{"formula": "In2O3 (Ia-3) with B on 6.25% of the In sites (1.9×10²¹ cm⁻³)", "case": "periodic array of neutral dopants, site beside 6 O, at the undoped r2SCAN lattice, site symmetry 1", "xc": "r²SCAN", "remark": "not checked against measurements; another form is close in energy, and other methods may prefer it", "mean radius R_1 of the first coordination shell of B [Å]": 2.291, "shortest bond length around B [Å]": 1.395, "d_max(B–NN) [Å]": 3.337, "B displacement from the substitutional site [Å]": 1.05, "avg. NN bond length of the replaced host atom (undoped) [Å]": 2.189, "average linear lattice strain if the cell were allowed to relax [%]": -0.281}